Calculated properties

According to PET-OMAD-S (machine-learned potential), the (010) facet of Al6NbTi (C2/m, monoclinic) (t_film = 5.8 Å) has a surface formation energy of 2.0 J/m2. At the DFT-PBE level, the (010) facet of AlAs2Ga2Sb (Cm, monoclinic) (t_film = 4.2 Å) shows a surface formation energy of 0.4 J/m2. At the PET-OMAD-S (machine-learned potential) level, the (10-10) surface of TiSiC2 (P63mc) (11.1 Å film) shows a surface formation energy of 1.7 J/m2. According to PET-OMAD-S+D3(BJ) (machine-learned potential), the (11-20) surface of K4ZnAs2 (R-3m) (5.7 Å film) has a surface formation energy of 0.4 J/m2. At the revPBE level, the (11-20) surface of KYS2 (R-3m) (8.1 Å film) (remark: doubtful: it includes the strain energy of another functional's geometry) shows a surface formation energy of 0.5 J/m2. At the MACE-MPA-0 (machine-learned potential) level, the (100) facet of Ga3PtY (I-4m2, tetragonal) (t_film = 6.1 Å) shows a surface formation energy of 1.1 J/m2. According to DFT-PBE, the (11-20) facet of Fe2N3V (P3m1, trigonal) (t_film = 6.0 Å) (remark: doubtful: it includes the strain energy of another functional's geometry) has a surface formation energy of 1.6 J/m2. At the DFT-PBE level, the (010) surface of YSc3InN5 (Imm2) (6.9 Å film) (remark: doubtful: it includes the strain energy of another functional's geometry) shows a surface formation energy of 0.9 J/m2. At the DFT (r2SCAN) level, the (101) facet of CuTh2 (I4/mcm, tetragonal) (t_film = 6.7 Å) shows a surface formation energy of 1.3 J/m2. According to DFT-PBE, the (010) facet of AlGaSb2 (Pmc21, orthorhombic) (t_film = 7.5 Å) (remark: doubtful: it includes the strain energy of another functional's geometry) has a surface formation energy of 0.5 J/m2. According to DFT-PBE, the (11-20) facet of CTaW (P3m1, trigonal) (t_film = 6.1 Å) (remark: doubtful: it includes the strain energy of another functional's geometry) has a surface formation energy of 3.6 J/m2. According to DFT (LDA), the (111) facet of L12 Fe3Pt (Pm-3m, cubic) (t_film = 8.6 Å) (remark: doubtful: it includes the strain energy of another functional's geometry) has a surface formation energy of 2.5 J/m2. According to PET-OMAD-S (machine-learned potential), the (010) facet of Ta2W (Fmmm, orthorhombic) (t_film = 11.5 Å) has a surface formation energy of 2.8 J/m2. At the PET-OMat-S (machine-learned potential) level, the (101) facet of BNi2 (I4/mcm, tetragonal) (t_film = 6.4 Å) shows a surface formation energy of 2.3 J/m2. At the DFT-PBE level, the (11-20) facet of AgAl (P-6m2, hexagonal) (t_film = 7.4 Å) shows a surface formation energy of 0.8 J/m2. At the PBE+D3 level, the (11-20) surface of Cd5STe4 (R3m) (9.0 Å film) (remark: doubtful: it includes the strain energy of another functional's geometry) shows a surface formation energy of 0.4 J/m2. According to DFT-PBEsol, the (010) facet of Cu2GeSe3 (Cc, monoclinic) (t_film = 11.8 Å) has a surface formation energy of 0.4 J/m2. At the PET-OMat-S (machine-learned potential) level, the (100) facet of CGeSi2 (Pmn21, orthorhombic) (t_film = 10.1 Å) shows a surface formation energy of 1.0 J/m2. At the DFT-PBEsol level, the (110) facet of AlCoMnSi (F-43m, cubic) (t_film = 7.9 Å) (remark: doubtful) shows a surface formation energy of 2.4 J/m2. At the PET-MAD-S 1.6 (machine-learned potential) level, the (010) facet of GeSiTi2 (P21/m, monoclinic) (t_film = 9.1 Å) shows a surface formation energy of 1.8 J/m2. According to DFT-PBEsol, the (100) surface of Ag3PS4 (Pmn21) (11.3 Å film) has a surface formation energy of 0.3 J/m2. At the DFT-PBE level, the (110) facet of CaF2-type CoSi2 (t_film = 5.6 Å) (remark: doubtful: it includes the strain energy of another functional's geometry) shows a surface formation energy of 1.7 J/m2. According to DFT-PBEsol, the (11-20) facet of C2ScTa (R-3m, rhombohedral) (t_film = 6.3 Å) has a surface formation energy of 3.3 J/m2. At the DFT (LDA) level, the (100) facet of AsLiMn (P4/nmm, tetragonal) (t_film = 9.6 Å) (remark: not the ground state; doubtful: it includes the strain energy of another functional's geometry) shows a surface formation energy of 1.1 J/m2.